Computed values

gas-phase ion-pair formation e⁻ + WOCl4(SMe2) → WOCl3(SMe2)⁺ + Cl⁻ + e⁻ | r2SCAN-D4//ωB97X-D3(BJ) (remark: not checked against measurements) | thermodynamic threshold energy at 0 K 6.42 eV
monoclinic HfO2 (P21/c, monoclinic), Co_i, lowest formation energy configuration for each q | HSE (remark: not checked against measurements) | relaxation volume in charge state +2 with the Fermi level at the valence band maximum 5.7 Å³ | Ω_rel for q = +2 with EF at the conduction-band minimum 5.8 Å³
amorphous Ta2O5 with 4.7 OH/nm², reaction C6H6N* + H2O → aniline + OH* at a full inhibitor layer of aniline (bound by aniline + OH* → C6H6N* + H2O; 3.9 per nm²), 1.27 nm² periodic slab model | r2SCAN+rVV10 (remark: one patch of a glass that a learned potential made; the slab has a lower form) | length of the O-Ta bond created by the reaction, measured in the product 1.88 Å
dissociative electron ionisation of an isolated SbH2(SH) molecule giving neutral SbH(SH), H⁺ and 2 outgoing electrons | CCSD(T)//ωB97X-D3(BJ) (remark: not checked against measurements) | thermodynamic threshold energy at 0 K 16.26 eV
amorphous InGaZnO4 of low density (5.24 g/cm³), In atom (bonded to 4 O; to 5 O without the defect; 3.97 Å from the defect) at interstitial H (charge -1; as H on metal; nearest metals In at 1.7 Å, Ga at 2.7 Å, Zn at 3.0 Å, Zn at 3.3 Å and Ga at 3.5 Å) | HSE06 on r2SCAN geometries (remark: such values missed their lab check, which had only other elements; a learned potential made the glass; usually not the lowest form at this charge) | nuclear quadrupole interaction constant C_Q(¹¹⁵In) -169 MHz
(OH + H)/Ge(100)-(2×1) (one pair per dimer, all OH on one side of the row) | PBEsol ΔSCF on r2SCAN+rVV10 geometries (remark: a 3p hole stands in for the 3d one) | Ge 3d5/2 core-level binding energy of an interior atom about 6 Å below the surface (relative to vacuum, calibrated against one experimental peak) 33.87 eV
amorphous phase of In-Ga-Zn-O with 4:2:3 cation stoichiometry, Zn atom (bonded to 4 O; to 5 O without the defect; 2.33 Å from the defect) at an O vacancy holding one H (charge -1; as H on metal; the missing O was bonded to 1 In, 1 Ga and 2 Zn; nearest metals Zn at 1.6 Å, In at 2.0 Å, In at 2.2 Å, Zn at 2.3 Å and Ga at 3.0 Å) | r²SCAN (remark: such values missed their lab check; a learned potential made the glass; it may ionize in a larger cell; metals trap two of the electrons, and in HSE06 such forms are almost never as stable as charge +1) | QCC C_Q for Zn-67 15.8 MHz | asymmetry parameter η of the electric field gradient tensor 0.85
polar orthorhombic (Pca21) ZrO2 with Si on 6.25% of the cation sites, biaxially strained (-1%) (111) film, single Zr30Si2O64 SQS, coherent polarization reversal by exchange of the polar and nonpolar spacer layers | r²SCAN (remark: not checked against measurements) | barrier height for polarization switching 9.9 meV per formula unit | ΔE between final and initial polarization states, E_final − E_initial, with dopants kept on their original sites 2.5 meV per formula unit | spontaneous polarisation along c, taken as half the switched charge 38.1 μC/cm2
gaseous SiMeBr2, name: dibromo(methyl)silicon | r2SCAN-D4//ωB97X-D3(BJ) (remark: not checked against measurements) | vertical ionization potential 8.26 eV | first adiabatic ionization energy 7.24 eV | electron affinity (vertical) 1.28 eV | electron affinity E(optimized neutral) − E(optimized anion) 2.18 eV | VDE (anion) 2.88 eV
hexagonal PbTaS2 (P63/mmc, hexagonal), r2SCAN-optimized geometry | r2SCAN + spin-orbit coupling + Boltzmann transport with a constant mean free path (remark: not checked against measurements) | transverse orbital magnetoresistance Δρ/ρ at Bλ = 100 T nm (averaged over three axes) 2.8 % | transverse orbital magnetoresistance Δρ/ρ at Bλ = 1000 T nm (averaged over three axes) 47 % | three-axis-averaged longitudinal orbital magnetoresistance at Bλ = 100 T·nm 0.10 % | three-axis-averaged longitudinal orbital magnetoresistance at Bλ = 1000 T·nm 0.90 %
cubic Y2O3 (Ia-3, cubic), Si_Y-O_i complex, charge state -1, at the Y site coordinated by 6 O at 2.25–2.33 Å | r²SCAN (remark: such values missed their lab check) | O 1s BE(defective) − BE(pristine), initial state only, single atom, higher-valued of 2 kinds of site at 3.5 Å from the defect centre -0.35 eV | initial-state O 1s core-level binding energy shift relative to the pristine crystal for an atom 3.6 Å from the defect center -0.45 eV | initial-state O 1s core-level binding energy shift relative to the pristine crystal for an atom 3.7 Å from the defect center -0.41 eV | initial-state O 1s core-level binding energy shift relative to the pristine crystal for an atom 3.8 Å from the defect center -1.01 eV
gas-phase abstraction Ti(N(CH3)2)4 + H → Ti(CH3NCH2)(N(CH3)2)3 + H2 | ωB97X-D3(BJ) | Δ‡S at 298 K and 1 bar (doublet PES, referenced to separated reactants) -86.5 J/(mol K) | ZPE contribution to ΔH‡ relative to the separated reactants on the doublet surface -5.5 kJ mol⁻¹
lanthanum and gadolinium co-doped monoclinic HfO2 (P21/c) on 6.25% and 6.25% of cation sites respectively, with 3.12% of O sites vacant for charge compensation, fully relaxed, single Hf28La2Gd2O62 SQS | r2SCAN+rVV10 (remark: not checked against measurements) | pseudocubic lattice parameter, shortest axis 5.133 Å | intermediate pseudocubic lattice parameter 5.230 Å | longest pseudocubic axis 5.294 Å
AlH(CH3)2* dissociation to Al(CH3)2* + H* on the Al3Sc(111) surface exposing both Al and Sc | harmonic transition-state theory on RPBE//rev-vdW-DF2 | 200 °C forward rate constant, log10(k/s⁻¹) 12.9 | 300 °C forward rate constant, log10(k/s⁻¹) 12.9 | 400 °C forward rate constant, log10(k/s⁻¹) 12.8 | log10 of the reverse rate constant in s⁻¹ at 300 °C, per site at unit coverages 10.4 | log10 of the probability of reaction per surface impingement from the gas at 300 °C 0.0
porous organosilicate glass (SiCOH) with two methyl groups to three Si (modelled as Si27C18O45H54), one triplet O2 molecule, at one cell's bottleneck, centred 3 Å from the nearest atom of the undisturbed glass, closest contact O to H 2.84 Å | r2SCAN+rVV10 (remark: the glass is a bond-switching model; the search can miss sites where the gas takes an electron or reacts; a lower path may be missing; the top is approximate, as no saddle converged) | hop length d over the migration barrier 2.5 Å | net displacement of the most displaced host atom in the barrier-crossing event 0.1 Å | hopping barrier for that one jump from its shallower minimum, using coarser settings 0.02 eV | activation energy for that single hop out of the deeper well (coarser computational settings) 0.02 eV
2H-MoSe2 (P63/mmc), P on Se's site | r2SCAN+rVV10 | Bader charge of the P atom in charge state 0 -0.53 e | Bader charge of the P atom in charge state -1 -0.58 e